Computed values

interfacial Cu at coincident Rh(111)/w-AlN(000-1) (N-terminated) (minimum-energy site, areal solute density 1/0.75 nm⁻², commensurate 4:3 surface cells, θ = 30°, ε(AlN) = -0.1%, -0.1%) was studied in r²SCAN (remark: an idealized interface, with no sites tried inside the AlN), where its shortest Cu–Rh interatomic distance involving the solute equals 2.53 angstrom, its shortest Cu–N interatomic distance involving the solute equals 2.79 angstrom, its shortest Cu–Al interatomic distance involving the solute equals 3.19 angstrom, its Bader partial charge of the Cu impurity atom equals 0.32 e, its on-site moment of the Cu solute by Hirshfeld population analysis equals 0.00 μB and its V_Vor(Cu solute) equals 13.6 Å3.

Cu at the coherent interface of Rh(111) with Ru(0001) (most stable site, one solute atom per 0.75 nm², matched at 1:1 surface cells, rotated by 0°, Ru strained by -0.6% and -0.6%) was studied in r²SCAN (remark: an idealized interface, with no sites tried inside the Ru), where its shortest Cu–Rh interatomic distance involving the solute equals 2.68 angstrom, its Bader partial charge of the Cu impurity atom equals 0.23 e and its V_Vor(Cu solute) equals 13.7 Å3.